[DFT-LDA] Li2Br3 (R-3c): average DOS within approximately ±0.2 eV of the Fermi level = 1.040 states/eV per atom
[DFT (PBE)] Cu (Fm-3m): average DOS within approximately ±0.2 eV of the Fermi level = 0.291 states/eV per atom, average Fermi velocity = 11.01 10⁵ m/s
[DFT-LDA] Ti2SiGe (P-6m2), +2% biaxial strain in the (11-20) plane, other dimensions held (remark: doubtful): average DOS within approximately ±0.2 eV of the Fermi level = 0.542 states/eV per atom
[PW91] trigonal Ge₂Sb₂O₅ (P3̄m1, no. 164): average DOS within approximately ±0.2 eV of the Fermi level = 0.095 states/eV per atom
[DFT (r2SCAN)] trigonal V₂SSe₃ (P3m1, no. 156), fixed W₂SSe₃ cell: average DOS within approximately ±0.2 eV of the Fermi level = 0.121 states/eV per atom, spin polarisation near the Fermi level = -32.30 %, maximum site-projected spin moment = 0.999 μ_B
[DFT-LDA] monoclinic FeCrSiGe (P2₁, no. 4), (100) in-plane biaxial strain of -0.5%: average DOS within approximately ±0.2 eV of the Fermi level = 0.836 states/eV per atom, spin polarisation near the Fermi level = -22.82 %, maximum site-projected spin moment = 0.834 μ_B
[DFT-LDA] δ2-molybdenum mononitride: average DOS within approximately ±0.2 eV of the Fermi level = 0.457 states/eV per atom, average Fermi velocity = 7.060 10⁵ m/s
[DFT (PBEsol)] monoclinic HfTiV₂Si₄ (Pm, no. 6): average DOS within approximately ±0.2 eV of the Fermi level = 0.634 states/eV per atom
[DFT (PBEsol)] Ca2Au2Pb (P4/mbm), -1% uniaxial strain along [110]: average DOS within approximately ±0.2 eV of the Fermi level = 0.390 states/eV per atom
[DFT (PBE)] TaNb4P5 (R-3m): average DOS within approximately ±0.2 eV of the Fermi level = 0.706 states/eV per atom
[SCAN] Cu3PAs (P-6m2), at 8 GPa: average DOS within approximately ±0.2 eV of the Fermi level = 0.692 states/eV per atom
[PW91] cubic LuAuSn (F4̄3m, no. 216), +0.8% strain applied along the [001] axis: average DOS within approximately ±0.2 eV of the Fermi level = 0.078 states/eV per atom
[DFT (PBE)] monoclinic Cd₅SeTe₄ (C2/m, no. 12): average DOS within approximately ±0.2 eV of the Fermi level = 0.316 states/eV per atom
[LAK] monoclinic Ti₃PdSi₄ (Pm, no. 6), (001) in-plane biaxial strain of +2%: average DOS within approximately ±0.2 eV of the Fermi level = 0.562 states/eV per atom
[DFT (r2SCAN)] face-centered cubic cadmium: average DOS within approximately ±0.2 eV of the Fermi level = 0.367 states/eV per atom, elastic stiffness c11 = 78.85 GPa, elastic stiffness c12 = 41.62 GPa, elastic stiffness c44 = -5.82 GPa
[revPBE] C15 NbCr2 (Fd-3m), +2% biaxial strain in the (111) plane: average DOS within approximately ±0.2 eV of the Fermi level = 1.100 states/eV per atom